| Compound | Symmetry | System | Theory | Remark | Result | measured |
|---|---|---|---|---|---|---|
| orthorhombic ZrNiSi2 (100) | Pmn21, orthorhombic | thickness t = 5.8 Å | GGA-PBEsol | - | E_vac − EF 4.19 eV | - |
| cubic LiAg2Cd (110) | Fm-3m, cubic | thickness t = 6.9 Å | GGA-PBE | - | surface energy 0.70 J/m2 | - |
| rhombohedral InTe | R3m, rhombohedral | freestanding sheet, 2-layer slab | r²SCAN+D3(BJ) | doubtful | EA 4.00 eV | - |
| monoclinic ordered Si0.5Ge0.5O2 (100) | P21, monoclinic | thickness t = 4.4 Å | GGA-PBEsol | doubtful | average nearest-neighbor distance 1.664 Å | - |
| HfTaNb2N4 | P3m1 | - | r²SCAN | - | density of states within about 0.4 eV of the Fermi energy 0.227 states/eV per atom | - |
| rhombohedral ZrRuN2 (11-20) | R-3m, rhombohedral | thickness t = 5.0 Å | GGA-PBE | - | average nearest-neighbor distance 2.134 Å; extent of the slab's atomic coordinates along the surface normal 3.204 Å; minimum nearest-neighbour distance 2.102 Å | - |
| monoclinic H2FeSO5 | C2/c, monoclinic | neutral O vacancy (3-fold site), periodic cell with 36 atoms | LDA | - | average nearest-neighbor outward relaxation at the defect site -0.044 Å; largest atomic shift in the host crystal 0.557 Å | - |
| monoclinic SiC3 | Cm, monoclinic | - | GGA-PBEsol | - | volume per atom 8.4 Å3/atom | - |
| V2CSi | R-3m | (11-20) surface, 4.3 Å film | GGA-PBEsol | - | E_vac − EF 3.98 eV | - |
| monoclinic Ti6CN5 | P2/m, monoclinic | - | GGA-PBEsol | - | density of states within about 0.4 eV of the Fermi energy 0.373 states/eV per atom | - |
| orthorhombic PtGe (010) | - | thickness t = 7.4 Å | GGA-PBEsol | - | surface energy 1.41 J/m2 | - |
| orthorhombic GaAlO3 (100) | Pmn21, orthorhombic | thickness t = 10.7 Å | GGA-PBEsol | doubtful: the cells may differ in a second way, such as a distortion that only some of them made, so their differences needn't come from the stated change | EA 4.45 eV | - |
| orthorhombic InSc2N3 (010) | Immm, orthorhombic | thickness t = 4.5 Å | LDA | - | EA 3.14 eV | - |
| monoclinic Al4BAs5 | Cm, monoclinic | neutral As vacancy (site 2 of 5), 30-atom supercell, elemental reference states | MACE-MPA-0 (machine-learned potential) | - | formation energy E_f 1.50 eV | - |
| orthorhombic Ba2BiSb2 (001) | Immm, orthorhombic | thickness t = 5.0 Å | GGA-PBE | - | density of states within about 0.2 eV of the Fermi energy 0.713 states/eV per atom | - |
| trigonal Pd6Si2Ge | P3, trigonal | neutral Si vacancy (site 2 of 2), periodic cell with 27 atoms | r²SCAN | - | density of states within about 0.4 eV of the Fermi energy 0.325 states/eV per atom | - |
| Ta3B2 | P4/mbm | - | WC | - | density of states within about 0.4 eV of the Fermi energy 0.286 states/eV per atom | - |
| Ge2NI | Pmn21 | sheet, 1 layer | rev-vdW-DF2 | - | average nearest-neighbor distance 2.183 Å; vertical height h between the lowest and highest atoms 6.902 Å; a-axis length 3.771 Å; lattice constant b 5.130 Å | - |
| HfTiNbN3 | Imm2 | neutral Nb-on-Ti antisite, 30-atom cell | r²SCAN | - | density of states within about 0.4 eV of the Fermi energy 0.345 states/eV per atom | - |
| marcasite FeS2 | Pnnm, orthorhombic | - | r²SCAN+rVV10 | - | calculated largest gap near EF 1.319 eV; calculated E_LUMO − E_HOMO 1.319 eV | - |
| CdCl2-type CoCl2 | - | freestanding sheet, 1L | LAK | - | valence band maximum below the vacuum level 7.02 eV | - |
| InSb (110) | - | thickness t = 11.5 Å | GGA-PBEsol | - | EA 3.98 eV | electron affinity = 4.59 eV (single crystal, (110) face, photoelectric threshold minus gap) |
| AgY | Pm-3m | neutral Y-on-Ag antisite, 32-atom cell, Y-rich | PET-OMat-S (machine-learned potential) | - | formation energy E_f 1.01 eV | - |
| MgZnSe2 | - | (11-20) film, about 8 Å thick, with O for the outermost Se | GGA-PBEsol | - | EA 3.48 eV | - |
| Zn3S2Se | P3m1 | (11-20) surface, 3.9 Å film | GGA-PBEsol | - | valence band maximum below the vacuum level 5.98 eV | - |
| orthorhombic CoPd2Ni (110) | Pmm2, orthorhombic | thickness t = 4.3 Å | RPBE | - | total magnetic moment per atom 0.81 Bohr magnetons per atom | - |
| SnSiO4 | Pmn21 | (100) surface, 8.9 Å film | PBEsol+D3(BJ) | - | EA 5.88 eV | - |
| monoclinic SnGeBi4Se8 | Cm, monoclinic | freestanding sheet, 1L | PBE+D3(BJ) | - | enthalpy of formation -0.31 eV/atom | - |
| columbite TiO2 (001) | - | thickness t = 9.8 Å | Buckingham (force field) | - | surface energy 1.90 J/m2 | TiO2 (rutile, P42/mnm): mean surface energy = 2.2 J/m² (anhydrous surface) |
| monoclinic Co2PtPdNi8 | Pm, monoclinic | - | revPBE | doubtful: it includes the strain energy of another functional's geometry | enthalpy of formation 0.01 eV/atom | - |
| trigonal V2C (10-10) | P-3m1, trigonal | thickness t = 7.5 Å | GGA-PBE | doubtful: it includes the strain energy of another functional's geometry | surface energy 3.44 J/m2 | - |
| orthorhombic NbPdSi (001) | Pnma, orthorhombic | thickness t = 7.4 Å | GGA-PBEsol | - | E_vac − EF 4.35 eV | - |